First-principles data

DFT-r2SCAN run on PtCuAg [#156] finished: interband ε2 (0.5 eV) = 40, interband ε2 (0.75 eV) = 43, interband ε2 (1 eV) = 39, interband ε2 (1.25 eV) = 21, interband ε2 (1.5 eV) = 17, interband ε2 (2 eV) = 14
DFT-r2SCAN run on HfRuP [Pnma] finished: interband ε2 (3 eV) = 17, interband ε2 (5 eV) = 11
r2SCAN+U run on Zn3MnF8 [Cm] finished: shear modulus = 15.7 GPa, Young's modulus = 43.8 GPa, Poisson ratio = 0.40, density = 4.03 g/cm³, hydrostatic bulk modulus = 62.5 GPa, universal anisotropy index = 2.7
DFT-r2SCAN run on Y6AsN2S2 [#12] finished: states at the Fermi level = 0.38 per eV per atom
r2SCAN+U run on V(PO4)(OH) [C2/c] finished: electron density of states mass = 2.4 m_e, effective density of conduction states at 300 K = 9.5e+19 per cm³, distance to the next conduction band of its spin = 0.07 eV, distance to the conduction bottom of the other spin = 0.84 eV, hole mass = 11 m_e, hole density of states mass = 16 m_e
r2SCAN+U run on NiF3 (nickel trifluoride) [#5] finished: formation energy = -1.77 eV/atom
r2SCAN+rVV10 run on Ni5AsTe2 [I4/mmm] (remark: metallic, and in good metals electrons carry most of the heat) finished: bulk over shear modulus = 1.62, longitudinal sound speed = 3.15 km/s, transverse sound speed = 1.84 km/s, mean sound speed = 2.04 km/s, Debye temperature = 240 K, minimum lattice thermal conductivity = 0.59 W/(m K)
DFT-r2SCAN run on BaRh3Ge2 [Imma] finished: interband ε2 (0.5 eV) = 41, interband ε2 (0.75 eV) = 15, interband ε2 (1 eV) = 17, interband ε2 (1.25 eV) = 21, interband ε2 (1.5 eV) = 19, interband ε2 (2 eV) = 19
DFT-r2SCAN run on ScZr2Ru3 [#164] finished: mean Bader basin volume (Sc) = 9.9 Å³, mean Bader basin volume (Zr) = 13.0 Å³, mean Bader basin volume (Ru) = 21.9 Å³
r2SCAN+U run on CeB2O4F [#61] finished: magnetisation = 0.12 T
r2SCAN+rVV10 run on Y6CuSb2 [P-62m] finished: bulk modulus = 64 GPa
DFT-r2SCAN run on ordered In1.5Ga4.5Sn [#71] finished: interband ε2 (3 eV) = 9.5, interband ε2 (5 eV) = 1.7